Relaxed structures from a DFT study of these cases:
- a 2-atom Sb cluster on bare RuO2(110)
- a single Sb adatom on bare RuO2(110)
- a 3-atom Sb cluster on bare RuO2(110)
- a 4-atom Sb cluster on bare RuO2(110)
- a 5-atom Sb cluster on bare RuO2(110)
- a 6-atom Sb cluster on bare RuO2(110)

They can include metastable forms and reference structures, such as a clean host or a free molecule. Learned potentials proposed many of the starting structures, and made any amorphous part.

A slab (O72Ru36Sb4, net moment 6.1 μB), relaxed in RPBE with the first 36 atoms held:
112
Lattice="11.253 0 0 -4.1649 10.4539 0 0 0 27.3" pbc="T T F"
O 0 0 2
O 8.684 1.742 2
O 6.114 3.484 2
O 3.544 5.227 2
O 0.975 6.969 2
O -1.595 8.711 2
O 2.367 0.725 3.229
Ru 4.342 0.871 3.229
Ru 9.968 0.871 3.229
O 6.316 1.017 3.229
O -0.202 2.467 3.229
Ru 1.772 2.613 3.229
Ru 7.399 2.613 3.229
O 3.747 2.759 3.229
O 8.481 4.21 3.229
Ru -0.797 4.356 3.229
Ru 4.829 4.356 3.229
O 1.177 4.502 3.229
O 5.912 5.952 3.229
Ru 2.259 6.098 3.229
Ru 7.886 6.098 3.229
O -1.393 6.244 3.229
O 3.342 7.694 3.229
Ru -0.31 7.84 3.229
Ru 5.316 7.84 3.229
O 7.291 7.986 3.229
O 0.772 9.437 3.229
Ru -2.88 9.582 3.229
Ru 2.747 9.582 3.229
O 4.721 9.728 3.229
O 0 0 4.457
O 8.684 1.742 4.457
O 6.114 3.484 4.457
O 3.544 5.227 4.457
O 0.975 6.969 4.457
O -1.595 8.711 4.457
O 4.345 0.869 5.146
O 1.769 2.615 5.146
O -0.811 4.365 5.157
O 7.875 6.105 5.177
O 5.327 7.832 5.177
O 2.76 9.573 5.157
O 1.972 0.141 6.426
O 6.713 1.601 6.43
Ru 3.057 1.742 6.394
O -0.6 1.883 6.43
O 4.142 3.342 6.425
Ru 0.48 3.489 6.393
Ru 6.113 3.486 6.444
O 8.08 3.63 6.44
O 1.573 5.087 6.43
Ru 3.546 5.227 6.444
Ru 9.142 5.246 6.44
O 5.519 5.373 6.444
O -1.003 6.83 6.44
O 2.952 7.108 6.44
O 7.683 8.565 6.444
Ru -1.597 8.711 6.444
Ru 4.06 8.692 6.44
O 0.376 8.851 6.43
O 5.121 10.307 6.44
Ru 1.469 10.449 6.393
Ru -4.165 10.452 6.444
Ru 8.683 1.742 6.451
Ru 0.974 6.969 6.451
Ru 6.601 6.969 6.485
O 4.338 0.873 7.651
O 1.775 2.611 7.651
O -0.805 4.361 7.658
O 7.881 6.101 7.746
O 5.321 7.837 7.746
O 2.754 9.577 7.658
O 8.683 1.742 8.428
O 6.118 3.489 8.402
O 3.547 5.233 8.402
O 0.974 6.969 8.428
O -1.599 8.705 8.402
O 7.083 10.448 8.402
Ru 4.331 0.878 9.551
Ru 1.782 2.606 9.551
Ru -0.789 4.349 9.556
Ru 4.826 4.351 9.649
Ru -2.878 9.586 9.65
Ru 2.737 9.588 9.556
O 2.366 0.723 9.699
Ru 9.957 0.875 9.707
O 6.292 1.005 9.699
O -0.179 2.478 9.699
Ru 7.409 2.608 9.706
O 3.747 2.76 9.699
O 1.175 4.475 9.699
Ru 2.251 6.106 9.707
Ru -0.302 7.832 9.706
O 0.773 9.462 9.699
O 8.521 4.209 9.787
O 5.896 5.93 9.784
O -1.378 6.207 9.788
O 3.326 7.731 9.788
O 7.305 8.008 9.784
O 4.681 9.728 9.788
Ru 7.878 6.102 9.948
Ru 5.323 7.835 9.949
O 8.683 1.741 10.827
O 0.974 6.968 10.827
O 6.111 3.496 11.053
O 3.556 5.228 11.053
O -1.608 8.708 11.053
O 7.09 10.441 11.053
Sb 6.947 4.836 12.342
Sb 4.491 6.501 12.343
Sb -2.543 7.436 12.343
Sb 6.254 9.101 12.343

A slab (O72Ru36Sb4, net moment 10 μB), relaxed in r2SCAN+rVV10 with the first 36 atoms held:
112
Lattice="11.253 0 0 -4.1649 10.4539 0 0 0 27.3" pbc="T T F"
O 0 0 2
O 8.684 1.742 2
O 6.114 3.484 2
O 3.544 5.227 2
O 0.975 6.969 2
O -1.595 8.711 2
O 2.367 0.725 3.229
Ru 4.342 0.871 3.229
Ru 9.968 0.871 3.229
O 6.316 1.017 3.229
O -0.202 2.467 3.229
Ru 1.772 2.613 3.229
Ru 7.399 2.613 3.229
O 3.747 2.759 3.229
O 8.481 4.21 3.229
Ru -0.797 4.356 3.229
Ru 4.829 4.356 3.229
O 1.177 4.502 3.229
O 5.912 5.952 3.229
Ru 2.259 6.098 3.229
Ru 7.886 6.098 3.229
O -1.393 6.244 3.229
O 3.342 7.694 3.229
Ru -0.31 7.84 3.229
Ru 5.316 7.84 3.229
O 7.291 7.986 3.229
O 0.772 9.437 3.229
Ru -2.88 9.582 3.229
Ru 2.747 9.582 3.229
O 4.721 9.728 3.229
O 0 0 4.457
O 8.684 1.742 4.457
O 6.114 3.484 4.457
O 3.544 5.227 4.457
O 0.975 6.969 4.457
O -1.595 8.711 4.457
O 4.341 0.887 5.119
O 1.787 2.618 5.119
O -0.787 4.356 5.106
O 7.887 6.098 5.1
O 5.316 7.84 5.1
O 2.744 9.593 5.106
Ru 5.619 0.021 6.348
Ru 0.511 3.485 6.349
Ru -2.081 5.224 6.322
Ru 6.602 6.971 6.327
Ru 4.028 8.711 6.322
Ru 0.003 0.003 6.4
O 1.977 0.149 6.372
O 6.718 1.603 6.397
Ru 3.058 1.743 6.373
Ru 8.697 1.744 6.404
O -0.581 1.89 6.359
O 4.141 3.34 6.405
Ru 6.116 3.49 6.418
O 8.094 3.63 6.378
O 1.573 5.092 6.397
Ru 3.549 5.231 6.418
O 5.522 5.378 6.375
O -1.001 6.825 6.372
Ru 0.971 6.982 6.404
O 2.947 7.12 6.378
O 7.684 8.567 6.375
Ru -1.594 8.715 6.4
O 0.376 8.871 6.359
O 5.116 10.307 6.372
O 4.353 0.863 7.609
O 1.76 2.619 7.609
O -0.801 4.347 7.557
O 7.881 6.096 7.57
O 5.317 7.835 7.57
O 2.74 9.576 7.557
O 8.757 1.746 8.331
O 6.142 3.525 8.347
O 3.572 5.269 8.347
O 0.951 7.038 8.331
O -1.597 8.716 8.319
O -4.161 10.452 8.319
Ru -0.795 4.383 9.411
Ru 7.885 6.108 9.423
Ru 5.326 7.843 9.423
Ru 2.771 9.595 9.411
O 2.37 0.728 9.491
O 6.372 1.017 9.492
O 3.765 2.786 9.494
O 1.157 4.554 9.492
Ru 4.361 0.904 9.575
Ru 1.796 2.644 9.575
Ru 7.466 2.604 9.562
O 8.495 4.232 9.62
Ru 4.827 4.353 9.58
O -1.414 6.25 9.621
Ru 2.226 6.157 9.562
O 3.357 7.715 9.621
O 7.279 7.97 9.609
Ru -2.88 9.582 9.602
O 4.735 9.711 9.621
Ru 10.015 0.882 9.678
O -0.173 2.526 9.663
O 5.916 5.958 9.684
Ru -0.317 7.888 9.678
O 0.816 9.485 9.664
O 0.044 0.006 10.793
O 8.741 1.716 10.764
O 0.929 7.014 10.764
O -1.605 8.754 10.793
O 6.083 3.353 10.88
O 3.434 5.15 10.88
Sb 2.667 1.166 12.027
Sb 5.619 1.797 12.069
Sb 2.16 4.143 12.069
Sb 3.866 2.935 13.986

A slab (O72Ru36Sb4, net moment 5 μB), relaxed in RPBE with the first 36 atoms held:
112
Lattice="11.253 0 0 -4.1649 10.4539 0 0 0 27.3" pbc="T T F"
O 0 0 2
O 8.684 1.742 2
O 6.114 3.484 2
O 3.544 5.227 2
O 0.975 6.969 2
O -1.595 8.711 2
O 2.367 0.725 3.229
Ru 4.342 0.871 3.229
Ru 9.968 0.871 3.229
O 6.316 1.017 3.229
O -0.202 2.467 3.229
Ru 1.772 2.613 3.229
Ru 7.399 2.613 3.229
O 3.747 2.759 3.229
O 8.481 4.21 3.229
Ru -0.797 4.356 3.229
Ru 4.829 4.356 3.229
O 1.177 4.502 3.229
O 5.912 5.952 3.229
Ru 2.259 6.098 3.229
Ru 7.886 6.098 3.229
O -1.393 6.244 3.229
O 3.342 7.694 3.229
Ru -0.31 7.84 3.229
Ru 5.316 7.84 3.229
O 7.291 7.986 3.229
O 0.772 9.437 3.229
Ru -2.88 9.582 3.229
Ru 2.747 9.582 3.229
O 4.721 9.728 3.229
O 0 0 4.457
O 8.684 1.742 4.457
O 6.114 3.484 4.457
O 3.544 5.227 4.457
O 0.975 6.969 4.457
O -1.595 8.711 4.457
O 7.887 6.095 5.146
O 5.314 7.836 5.143
O 4.344 0.883 5.163
O 1.786 2.621 5.161
O -0.788 4.364 5.151
O 2.739 9.588 5.151
Ru 5.62 0.011 6.414
Ru 11.249 0.006 6.43
O 1.973 0.147 6.427
Ru 3.059 1.743 6.429
O -0.59 1.892 6.412
Ru 0.503 3.488 6.41
O 8.089 3.622 6.441
Ru 9.169 5.226 6.393
O 5.52 5.367 6.437
O -1.001 6.836 6.447
Ru 6.602 6.968 6.391
O 2.943 7.109 6.44
O 7.685 8.572 6.429
Ru 4.026 8.707 6.386
O 0.367 8.863 6.436
O 5.112 10.312 6.423
O 6.721 1.605 6.463
Ru 8.695 1.742 6.47
O 4.146 3.341 6.463
Ru 6.118 3.485 6.475
O 1.578 5.093 6.462
Ru 3.549 5.227 6.475
Ru 0.97 6.979 6.465
Ru -1.602 8.719 6.473
O -0.803 4.349 7.648
O 4.347 0.861 7.697
O 1.766 2.623 7.694
O 7.877 6.097 7.662
O 5.312 7.825 7.651
O 2.747 9.575 7.65
O -0.004 0.019 8.37
O 8.752 1.747 8.44
O 3.572 5.253 8.447
O 0.96 7.03 8.436
O -1.594 8.728 8.437
O 6.147 3.506 8.453
Ru -0.796 4.376 9.545
Ru 5.331 7.838 9.539
Ru 2.78 9.585 9.549
O 1.16 4.542 9.639
Ru 7.881 6.12 9.562
O 2.36 0.741 9.659
Ru 4.356 0.898 9.686
O 6.357 1.005 9.652
Ru 1.798 2.644 9.681
Ru 7.478 2.586 9.706
O 3.772 2.78 9.653
O 8.494 4.244 9.734
Ru 4.834 4.349 9.722
Ru 2.232 6.142 9.706
O -1.417 6.239 9.717
O 3.364 7.709 9.736
O 7.275 7.992 9.705
Ru -2.949 9.644 9.741
O 4.746 9.697 9.725
Ru 10.101 0.822 9.812
O -0.164 2.518 9.773
O 5.922 5.95 9.792
Ru -0.331 7.892 9.782
O 0.823 9.482 9.781
O 8.761 1.71 10.829
O 0.943 7.002 10.877
O -1.626 8.765 10.882
O 0.045 0.035 11.121
O 6.099 3.369 11.076
O 3.46 5.161 11.08
Sb 2.651 1.174 12.347
Sb 5.628 1.837 12.347
Sb 2.195 4.183 12.35
Sb 3.869 2.946 14.338

A slab (O72Ru36Sb5, net moment 3.2 μB), relaxed in PBEsol with the first 36 atoms held:
113
Lattice="11.253 0 0 -4.1649 10.4539 0 0 0 27.3" pbc="T T F"
O 0 0 2
O 8.684 1.742 2
O 6.114 3.484 2
O 3.544 5.227 2
O 0.975 6.969 2
O -1.595 8.711 2
O 2.367 0.725 3.229
Ru 4.342 0.871 3.229
Ru 9.968 0.871 3.229
O 6.316 1.017 3.229
O -0.202 2.467 3.229
Ru 1.772 2.613 3.229
Ru 7.399 2.613 3.229
O 3.747 2.759 3.229
O 8.481 4.21 3.229
Ru -0.797 4.356 3.229
Ru 4.829 4.356 3.229
O 1.177 4.502 3.229
O 5.912 5.952 3.229
Ru 2.259 6.098 3.229
Ru 7.886 6.098 3.229
O -1.393 6.244 3.229
O 3.342 7.694 3.229
Ru -0.31 7.84 3.229
Ru 5.316 7.84 3.229
O 7.291 7.986 3.229
O 0.772 9.437 3.229
Ru -2.88 9.582 3.229
Ru 2.747 9.582 3.229
O 4.721 9.728 3.229
O 0 0 4.457
O 8.684 1.742 4.457
O 6.114 3.484 4.457
O 3.544 5.227 4.457
O 0.975 6.969 4.457
O -1.595 8.711 4.457
O 4.322 0.842 5.113
O 1.753 2.577 5.111
O -0.823 4.319 5.11
O 7.859 6.059 5.113
O 5.292 7.803 5.111
O 2.72 9.55 5.111
O 6.699 1.573 6.344
Ru 3.027 1.724 6.329
O 4.122 3.321 6.344
Ru 0.469 3.45 6.323
O 1.551 5.059 6.335
Ru 9.146 5.195 6.328
O -1.019 6.8 6.333
Ru 6.581 6.934 6.328
O 7.669 8.539 6.333
Ru 4.007 8.681 6.323
O 5.101 10.282 6.335
Ru 1.456 10.418 6.329
O 1.949 0.105 6.404
Ru 8.666 1.707 6.394
O -0.618 1.848 6.396
Ru 6.091 3.451 6.393
O 8.064 3.59 6.405
Ru 3.518 5.197 6.394
O 5.49 5.334 6.405
Ru 0.947 6.937 6.384
O 2.92 7.079 6.396
Ru -1.62 8.675 6.397
O 0.352 8.818 6.404
Ru 7.069 10.416 6.384
O 4.341 0.87 7.529
O 1.784 2.633 7.547
O -0.781 4.369 7.524
O 7.898 6.114 7.545
O 5.323 7.86 7.524
O 2.761 9.601 7.547
O 8.604 1.605 8.321
O 6.025 3.353 8.32
O 3.446 5.102 8.321
O 0.869 6.863 8.299
O -1.691 8.57 8.336
O 7.03 10.316 8.299
Ru 4.295 0.802 9.391
O -0.253 2.365 9.373
O 8.437 4.134 9.416
O 5.858 5.883 9.416
O 3.265 7.609 9.373
O 2.353 0.656 9.483
Ru 9.939 0.764 9.518
Ru 7.354 2.535 9.522
Ru -0.831 4.269 9.488
Ru 4.773 4.285 9.522
Ru 2.171 6.03 9.518
Ru 5.249 7.776 9.488
O 0.714 9.397 9.483
Ru 1.714 2.541 9.561
Ru 7.835 6.022 9.562
Ru -0.374 7.76 9.582
Ru -2.93 9.493 9.582
Ru 2.701 9.501 9.561
O 6.257 0.933 9.688
O 3.691 2.673 9.688
O 1.126 4.429 9.699
O -1.449 6.122 9.722
O 7.199 7.888 9.722
O 4.673 9.654 9.699
O -1.619 8.675 10.651
O 8.759 1.801 10.794
O 6.182 3.585 10.818
O 3.571 5.319 10.794
O 0.058 0.084 10.884
O 1.031 7.054 10.883
Sb 9.785 3.23 11.836
Sb 4.519 6.801 11.836
Sb 0.974 1.577 11.941
Sb 7.138 4.995 11.94
Sb 2.08 8.457 11.941

A slab (O72Ru36Sb5, net moment 3.1 μB), relaxed in PBEsol with the first 36 atoms held:
113
Lattice="11.253 0 0 -4.1649 10.4539 0 0 0 27.3" pbc="T T F"
O 0 0 2
O 8.684 1.742 2
O 6.114 3.484 2
O 3.544 5.227 2
O 0.975 6.969 2
O -1.595 8.711 2
O 2.367 0.725 3.229
Ru 4.342 0.871 3.229
Ru 9.968 0.871 3.229
O 6.316 1.017 3.229
O -0.202 2.467 3.229
Ru 1.772 2.613 3.229
Ru 7.399 2.613 3.229
O 3.747 2.759 3.229
O 8.481 4.21 3.229
Ru -0.797 4.356 3.229
Ru 4.829 4.356 3.229
O 1.177 4.502 3.229
O 5.912 5.952 3.229
Ru 2.259 6.098 3.229
Ru 7.886 6.098 3.229
O -1.393 6.244 3.229
O 3.342 7.694 3.229
Ru -0.31 7.84 3.229
Ru 5.316 7.84 3.229
O 7.291 7.986 3.229
O 0.772 9.437 3.229
Ru -2.88 9.582 3.229
Ru 2.747 9.582 3.229
O 4.721 9.728 3.229
O 0 0 4.457
O 8.684 1.742 4.457
O 6.114 3.484 4.457
O 3.544 5.227 4.457
O 0.975 6.969 4.457
O -1.595 8.711 4.457
O 4.328 0.845 5.111
O 1.758 2.589 5.112
O -0.815 4.333 5.112
O 7.867 6.076 5.111
O 5.303 7.822 5.111
O 2.735 9.563 5.111
O 6.701 1.591 6.349
Ru 3.05 1.721 6.323
O 4.134 3.33 6.342
Ru 0.478 3.47 6.321
O 1.564 5.072 6.342
Ru 9.154 5.213 6.323
O -1.006 6.814 6.342
Ru 6.601 6.947 6.326
O 7.682 8.555 6.349
Ru 4.024 8.7 6.315
O 5.11 10.302 6.35
Ru 1.442 10.445 6.326
O 1.961 0.121 6.394
Ru 8.67 1.726 6.397
O -0.611 1.865 6.401
Ru 6.1 3.468 6.392
O 8.07 3.608 6.394
Ru 3.53 5.206 6.395
O 5.503 5.346 6.395
Ru 0.961 6.948 6.396
O 2.931 7.088 6.397
Ru -1.605 8.692 6.392
O 0.361 8.832 6.395
Ru 7.079 10.435 6.396
O 4.365 0.89 7.544
O 1.797 2.633 7.525
O -0.788 4.386 7.525
O 7.896 6.127 7.544
O 5.323 7.844 7.532
O 2.748 9.59 7.532
O 8.613 1.645 8.326
O 6.027 3.405 8.311
O 3.461 5.144 8.32
O 0.929 6.861 8.32
O -1.637 8.601 8.311
O 7.024 10.352 8.325
O 2.335 0.651 9.385
O -0.236 2.417 9.399
O 8.425 4.152 9.385
Ru 5.272 7.794 9.395
Ru 2.721 9.524 9.395
Ru 4.302 0.794 9.541
Ru 9.947 0.839 9.542
Ru 1.734 2.558 9.475
Ru 7.34 2.556 9.523
Ru -0.834 4.3 9.475
O 5.845 5.924 9.478
Ru 7.829 6.032 9.541
O 3.324 7.668 9.512
O 0.771 9.364 9.478
Ru -2.912 9.506 9.523
Ru 4.752 4.294 9.568
Ru 2.214 6.031 9.619
Ru -0.338 7.746 9.568
O 4.687 9.678 9.63
O 6.269 0.942 9.666
O 3.71 2.661 9.677
O 1.115 4.409 9.678
O -1.47 6.173 9.677
O 7.239 7.915 9.667
O 3.531 5.227 10.684
O 0.98 6.957 10.685
O 0.106 0.096 10.804
O 8.734 1.876 10.804
O 6.173 3.583 10.839
O -1.525 8.802 10.839
Sb 1.28 1.464 11.849
Sb 9.571 3.473 11.849
Sb 7.125 5.014 11.944
Sb -0.548 10.216 11.943
Sb -0.362 2.232 13.909

A slab (O72Ru36Sb5, net moment 1.9 μB), relaxed in PBEsol with the first 36 atoms held:
113
Lattice="11.253 0 0 -4.1649 10.4539 0 0 0 27.3" pbc="T T F"
O 0 0 2
O 8.684 1.742 2
O 6.114 3.484 2
O 3.544 5.227 2
O 0.975 6.969 2
O -1.595 8.711 2
O 2.367 0.725 3.229
Ru 4.342 0.871 3.229
Ru 9.968 0.871 3.229
O 6.316 1.017 3.229
O -0.202 2.467 3.229
Ru 1.772 2.613 3.229
Ru 7.399 2.613 3.229
O 3.747 2.759 3.229
O 8.481 4.21 3.229
Ru -0.797 4.356 3.229
Ru 4.829 4.356 3.229
O 1.177 4.502 3.229
O 5.912 5.952 3.229
Ru 2.259 6.098 3.229
Ru 7.886 6.098 3.229
O -1.393 6.244 3.229
O 3.342 7.694 3.229
Ru -0.31 7.84 3.229
Ru 5.316 7.84 3.229
O 7.291 7.986 3.229
O 0.772 9.437 3.229
Ru -2.88 9.582 3.229
Ru 2.747 9.582 3.229
O 4.721 9.728 3.229
O 0 0 4.457
O 8.684 1.742 4.457
O 6.114 3.484 4.457
O 3.544 5.227 4.457
O 0.975 6.969 4.457
O -1.595 8.711 4.457
O 4.353 0.862 5.116
O 1.773 2.612 5.107
O -0.799 4.356 5.107
O 7.874 6.105 5.116
O 5.305 7.844 5.132
O 2.755 9.574 5.132
Ru 3.061 1.743 6.315
Ru 0.486 3.483 6.314
Ru -2.083 5.23 6.315
Ru 6.58 6.979 6.347
Ru 1.479 10.438 6.347
O 1.969 0.136 6.364
O 6.719 1.597 6.366
Ru 8.683 1.74 6.382
O -0.601 1.879 6.363
O 4.145 3.349 6.369
Ru 6.114 3.482 6.381
O 8.082 3.622 6.364
O 1.574 5.087 6.362
Ru 3.541 5.231 6.392
O 5.506 5.367 6.378
O -0.992 6.832 6.369
Ru 0.98 6.967 6.392
O 2.947 7.112 6.383
O 7.681 8.575 6.366
Ru -1.597 8.71 6.381
Ru 4.033 8.714 6.38
O 0.379 8.843 6.378
O 5.116 10.311 6.376
Ru 7.087 10.452 6.382
O 4.342 0.875 7.524
O 1.768 2.616 7.531
O -0.793 4.353 7.531
O 7.889 6.099 7.524
O 5.309 7.833 7.61
O 2.743 9.573 7.61
O 8.67 1.741 8.296
O 6.119 3.462 8.304
O 3.534 5.238 8.316
O 0.988 6.964 8.316
O -1.618 8.707 8.304
O -4.16 10.441 8.295
Ru 4.314 0.878 9.392
Ru 1.751 2.628 9.397
Ru -0.775 4.341 9.397
Ru 7.903 6.075 9.392
O 2.356 0.761 9.537
Ru 9.963 0.863 9.508
O -0.206 2.462 9.538
O 3.709 2.742 9.528
O 8.519 4.212 9.537
Ru 4.835 4.326 9.522
O 5.95 5.925 9.509
O -1.394 6.203 9.528
Ru -0.34 7.835 9.522
O 0.733 9.463 9.509
O 6.261 1.014 9.567
Ru 7.388 2.607 9.554
O 1.185 4.513 9.575
Ru 2.28 6.129 9.567
O 7.308 7.933 9.567
Ru -2.881 9.57 9.554
O 4.726 9.735 9.553
O 3.352 7.709 9.651
Ru 5.324 7.837 9.652
Ru 2.741 9.588 9.652
O 6.109 3.472 10.63
O -1.605 8.702 10.629
O 8.639 1.671 10.794
O 3.629 5.279 10.845
O 0.992 7.067 10.846
O 7.039 10.386 10.794
Sb 4.965 6.266 12.026
Sb 1.414 8.674 12.025
Sb 7.818 0.236 12.117
Sb 6.01 9.092 12.117
Sb 3.449 7.851 13.769

A slab (O72Ru36Sb5, net moment 6.9 μB), relaxed in r2SCAN+rVV10 with the first 36 atoms held:
113
Lattice="11.253 0 0 -4.1649 10.4539 0 0 0 27.3" pbc="T T F"
O 0 0 2
O 8.684 1.742 2
O 6.114 3.484 2
O 3.544 5.227 2
O 0.975 6.969 2
O -1.595 8.711 2
O 2.367 0.725 3.229
Ru 4.342 0.871 3.229
Ru 9.968 0.871 3.229
O 6.316 1.017 3.229
O -0.202 2.467 3.229
Ru 1.772 2.613 3.229
Ru 7.399 2.613 3.229
O 3.747 2.759 3.229
O 8.481 4.21 3.229
Ru -0.797 4.356 3.229
Ru 4.829 4.356 3.229
O 1.177 4.502 3.229
O 5.912 5.952 3.229
Ru 2.259 6.098 3.229
Ru 7.886 6.098 3.229
O -1.393 6.244 3.229
O 3.342 7.694 3.229
Ru -0.31 7.84 3.229
Ru 5.316 7.84 3.229
O 7.291 7.986 3.229
O 0.772 9.437 3.229
Ru -2.88 9.582 3.229
Ru 2.747 9.582 3.229
O 4.721 9.728 3.229
O 0 0 4.457
O 8.684 1.742 4.457
O 6.114 3.484 4.457
O 3.544 5.227 4.457
O 0.975 6.969 4.457
O -1.595 8.711 4.457
O 4.335 0.861 5.102
O 1.765 2.595 5.1
O -0.808 4.343 5.101
O 7.877 6.085 5.104
O 5.308 7.826 5.101
O 2.733 9.568 5.1
Ru 3.038 1.743 6.334
Ru 0.479 3.469 6.335
Ru 9.159 5.215 6.341
Ru 6.595 6.954 6.341
Ru 4.02 8.697 6.335
Ru 1.47 10.436 6.334
O 1.969 0.137 6.408
O 6.704 1.586 6.358
Ru 8.676 1.727 6.408
O -0.6 1.877 6.399
O 4.132 3.33 6.358
Ru 6.106 3.472 6.409
O 8.083 3.62 6.407
O 1.561 5.069 6.351
Ru 3.533 5.213 6.408
O 5.512 5.363 6.407
O -1.009 6.815 6.353
Ru 0.964 6.955 6.409
O 2.941 7.106 6.399
O 7.679 8.554 6.353
Ru -1.604 8.697 6.414
O 0.374 8.849 6.409
O 5.107 10.295 6.351
Ru 7.079 10.438 6.408
O 4.363 0.902 7.559
O 1.803 2.656 7.575
O -0.759 4.403 7.553
O 7.918 6.146 7.581
O 5.346 7.893 7.553
O 2.775 9.627 7.575
O 8.636 1.659 8.339
O 6.061 3.406 8.345
O 3.485 5.152 8.339
O 0.905 6.899 8.328
O 7.049 10.363 8.328
O -1.648 8.634 8.369
Ru 4.332 0.856 9.407
O -0.217 2.422 9.391
O 8.473 4.179 9.438
O 5.886 5.933 9.438
O 3.305 7.664 9.391
O 2.382 0.697 9.523
Ru -0.804 4.328 9.51
Ru 5.293 7.824 9.51
O 0.74 9.44 9.523
Ru 9.964 0.825 9.554
Ru 1.754 2.59 9.572
Ru 7.388 2.588 9.572
Ru 4.81 4.336 9.573
Ru 2.218 6.077 9.554
Ru 7.872 6.078 9.575
Ru -0.345 7.817 9.634
Ru -2.888 9.542 9.634
Ru 2.732 9.557 9.572
O 1.166 4.484 9.744
O 4.709 9.712 9.744
O 6.306 0.994 9.754
O 3.729 2.74 9.754
O -1.4 6.196 9.752
O 7.249 7.962 9.752
O -1.584 8.728 10.753
O 0.097 0.147 10.925
O 8.803 1.87 10.876
O 6.227 3.651 10.9
O 3.619 5.385 10.877
O 1.076 7.113 10.925
Sb 9.835 3.283 11.894
Sb 4.55 6.867 11.894
Sb 1.009 1.612 11.993
Sb 7.177 5.053 11.999
Sb 2.098 8.502 11.993

A slab (O72Ru36Sb5, net moment 3.3 μB), relaxed in RPBE with the first 36 atoms held:
113
Lattice="11.253 0 0 -4.1649 10.4539 0 0 0 27.3" pbc="T T F"
O 0 0 2
O 8.684 1.742 2
O 6.114 3.484 2
O 3.544 5.227 2
O 0.975 6.969 2
O -1.595 8.711 2
O 2.367 0.725 3.229
Ru 4.342 0.871 3.229
Ru 9.968 0.871 3.229
O 6.316 1.017 3.229
O -0.202 2.467 3.229
Ru 1.772 2.613 3.229
Ru 7.399 2.613 3.229
O 3.747 2.759 3.229
O 8.481 4.21 3.229
Ru -0.797 4.356 3.229
Ru 4.829 4.356 3.229
O 1.177 4.502 3.229
O 5.912 5.952 3.229
Ru 2.259 6.098 3.229
Ru 7.886 6.098 3.229
O -1.393 6.244 3.229
O 3.342 7.694 3.229
Ru -0.31 7.84 3.229
Ru 5.316 7.84 3.229
O 7.291 7.986 3.229
O 0.772 9.437 3.229
Ru -2.88 9.582 3.229
Ru 2.747 9.582 3.229
O 4.721 9.728 3.229
O 0 0 4.457
O 8.684 1.742 4.457
O 6.114 3.484 4.457
O 3.544 5.227 4.457
O 0.975 6.969 4.457
O -1.595 8.711 4.457
O 1.756 2.585 5.149
O -0.819 4.327 5.15
O 5.298 7.809 5.15
O 2.727 9.557 5.149
O 4.328 0.851 5.152
O 7.863 6.064 5.153
O 6.705 1.583 6.411
Ru 3.03 1.74 6.408
O 4.128 3.33 6.412
Ru 0.476 3.463 6.409
O 1.555 5.068 6.397
Ru 9.153 5.207 6.415
O -1.015 6.808 6.397
Ru 0.953 6.948 6.446
Ru 6.59 6.945 6.415
O 7.675 8.546 6.397
Ru 4.016 8.693 6.409
O 5.107 10.29 6.397
Ru 1.47 10.428 6.409
Ru 7.077 10.426 6.446
O 1.96 0.121 6.47
Ru 8.675 1.717 6.463
O -0.607 1.863 6.464
Ru 6.099 3.462 6.462
O 8.074 3.604 6.477
Ru 3.524 5.209 6.463
O 5.499 5.349 6.477
O 2.93 7.095 6.464
Ru -1.612 8.686 6.468
O 0.361 8.835 6.47
O -0.77 4.383 7.65
O 5.331 7.876 7.65
O 4.352 0.886 7.651
O 1.797 2.656 7.662
O 7.907 6.129 7.667
O 2.777 9.622 7.662
O 8.622 1.62 8.441
O 6.039 3.374 8.438
O 3.454 5.125 8.441
O 0.879 6.871 8.402
O 7.032 10.329 8.402
O -1.682 8.584 8.458
Ru 4.31 0.825 9.535
O -0.232 2.374 9.541
O 3.266 7.633 9.541
O 2.361 0.677 9.641
O 8.452 4.153 9.588
O 5.87 5.904 9.589
O 0.73 9.413 9.641
Ru 9.969 0.778 9.687
Ru 7.372 2.557 9.685
Ru -0.81 4.279 9.676
Ru 4.787 4.311 9.685
Ru 2.173 6.064 9.687
Ru -0.353 7.773 9.748
Ru 5.25 7.8 9.676
Ru -2.927 9.518 9.748
Ru 1.723 2.558 9.783
Ru 7.845 6.037 9.774
Ru 2.713 9.517 9.783
O 6.269 0.961 9.898
O 3.712 2.695 9.899
O 1.148 4.457 9.917
O -1.43 6.136 9.929
O 7.205 7.911 9.929
O 4.69 9.685 9.917
O -1.607 8.694 10.837
O 8.786 1.816 11.025
O 3.574 5.35 11.025
O 0.077 0.097 11.14
O 6.195 3.604 11.06
O 1.036 7.077 11.14
Sb 9.824 3.26 12.085
Sb 4.532 6.848 12.085
Sb 1.035 1.595 12.206
Sb 7.155 5.02 12.206
Sb 2.073 8.521 12.206
